DFT results

DD-PBE0 on HSE06 geometries run on wurtzite GaN (P63mc), Zn on Ga's site next to a vacancy of N, charge +1, spin 1/2, about Cs symmetry, nucleus: Ga with 4 N at 1.93 to 1.99 Å, 6.24 Å from the atom with the most spin (remark: this charge is never the stable one) finished: e²qQ/h for ⁶⁹Ga = 12.9 MHz, net spin within the atom's Voronoi cell = 0.003 electrons
DD-PBE0 on HSE06 geometries run on monoclinic Ga2O3, osmium incorporated on the gallium sublattice (Os(Ga)), charge +2, spin 3/2, on the Ga site with 6 O at a mean 2.00 Å, about Cs symmetry, nucleus: Ga with 6 O at 1.90 to 2.19 Å, 3.14 Å from the atom with the most spin, mean of 2 alike (remark: the sign means little, as η is near 1) finished: e²qQ/h for ⁶⁹Ga = -15.0 MHz